DFT results

Within PBEsol, GaCs2Cl5 [I4mm, no. 107] is found to have a formation energy of -1.67 eV/atom.
Within PBEsol, Li2CsTeCl [I4mm, no. 107] is found to have a static ε_r of 10.1.